We ran r²SCAN on Zn11CoZr (C2/m) and found that its Zr 4d contribution to N(E_F) in states per eV per Zr atom is 0.98, its Co 3d contribution to N(E_F) in states per eV per Co atom is 1.24 and its Zn 3d contribution to N(E_F) in states per eV per Zn atom is 0.008.
We ran r2SCAN+rVV10 on C12H8Br2MnN4 (Pnnm) and found that its heat of formation is -0.04 eV atom⁻¹.
We ran r2SCAN shifted to the HSE06 gap on CeCaNa2F8 (I-4m2) and found that its n(0) is 1.54, its optical permittivity ε_opt is 2.36, its index of refraction n for 589 nm light is 1.56, its optical birefringence (λ → ∞) is 0.009, its birefringence at a wavelength of 589 nm is 0.010 and its V-number is 34.
When FrCe(SO4)2 (P-3) is calculated with r2SCAN+U, the calculated band gap is 2.21 eV.
We ran r²SCAN on Sn2LaSr (Pmc21) and found that its product of resistivity and electron mean free path along the least favourable axis is 73.3 ×10⁻¹⁶ Ω m² and its spin polarization of the current is 29 %.
We ran r2SCAN+rVV10 on C18H46Cl2N2O2Si2 (P-1) and found that its Cl quadrupolar coupling magnitude is 5.52 MHz and its highest nuclear quadrupole resonance frequency of chlorine is 2.98 MHz.
When Ca2RbIO6 (Pnnm) is calculated with r²SCAN, the VB1–VB2 splitting is 0.00 eV.
When Cr3Co5O16 (Cm) is calculated with r2SCAN+U, the Drude plasma frequency is 0.48 eV, the root-mean-square Fermi velocity is 0.79 ×10⁵ m/s, the ρ·λ is 182 ×10⁻¹⁶ Ω m², the plasma frequency along the direction where it is lowest is 0.25 eV, the max. plasma freq. is 0.57 eV and the resistivity scaling figure of merit ρλ for the best axis is 130 ×10⁻¹⁶ Ω m².
We ran r2SCAN+U on MoBaF6 (R-3) and found that its saturation magnetic polarisation J_s is 0.16 T.
We ran r²SCAN on beta-ZnB4O7 and found that its V_zz(Zn) is 3.79 ×10²¹ V/m², its η_Q(Zn) is 0.18, its Zn quadrupolar coupling magnitude is 11.2 MHz and its highest nuclear quadrupole resonance frequency of zinc is 3.33 MHz.
We ran r²SCAN on Hf3Co2Ga3 (Cmcm) and found that its N(E_F) including spin-orbit coupling is 0.53 per eV per atom.
When Ga3Pt9B4 (P-62c) is calculated with r²SCAN, the wavelength at the reflectance minimum is 670 nm and the reflectance at the local minimum of the reflection spectrum is 46 %.
When Ta3SeI7 (P63mc) is calculated with r2SCAN+rVV10, the single-crystal elastic constant C11 is 100 GPa, the single-crystal elastic constant C12 is 26.0 GPa, the single-crystal elastic constant C13 is 8.3 GPa, the single-crystal elastic constant C33 is 37.0 GPa and the single-crystal elastic constant C44 is 8.8 GPa.
We ran r2SCAN+U on Ti2Sr2O5 (Pbam) and found that its avg. Bader vol. (Sr) is 16.0 Å³, its avg. Bader vol. (Ti) is 10.3 Å³ and its avg. Bader vol. (O) is 13.3 Å³.
When RhTl3Na2F9 (P-3m1) is calculated with r²SCAN, the calculated band gap is 0.12 eV.
We ran r2SCAN+rVV10 on BaAs2F8 (C2/m) and found that its calculated density is 4.55 g cm⁻³.
We ran r²SCAN on ReAcH9 (P63/mmc) and found that its average Bader charge of Ac is 2.06 e, its average Bader charge of Re is 1.16 e and its average Bader charge of H is -0.36 e.
When PbCdB2O6 (R-3) is calculated with r²SCAN, the in-plane (ab) hole effective mass is 1.4 m_e and the c-axis hole mass m_h,c is 2.8 m_e.
We ran r2SCAN+rVV10 on KOH·4H2O (P21/c) and found that its c-axis hole mass m_h,c is 7.0 m_e.
We ran r2SCAN+rVV10 on ScLaNa2Te4 (P2/m) and found that its average Bader charge of Na is 0.85 e, its average Bader charge of La is 1.73 e, its average Bader charge of Sc is 1.73 e and its average Bader charge of Te is -1.29 e.
We ran r2SCAN+rVV10 on MnSe2 (R-3m) and found that its avg. Bader vol. (Mn) is 10.1 Å³ and its avg. Bader vol. (Se) is 27.2 Å³.
We ran r²SCAN on Cu2NiCa (R-3m) and found that its D(E_F) is 0.50 per eV per atom.
We ran r2SCAN+rVV10 shifted to the HSE06 gap on NpLi2Rb3Cl9 (P-3m1) and found that its n(0) is 1.71, its optical permittivity ε_opt is 2.91, its index of refraction n for 589 nm light is 1.74, its optical birefringence (λ → ∞) is 0.010, its birefringence at a wavelength of 589 nm is 0.013 and its V-number is 30.
We ran r²SCAN on Pd3CaSi2 (Imma) and found that its absorptive part of the interband relative permittivity at 3 eV is 7.5 and its absorptive part of the interband relative permittivity at 5 eV is 7.2.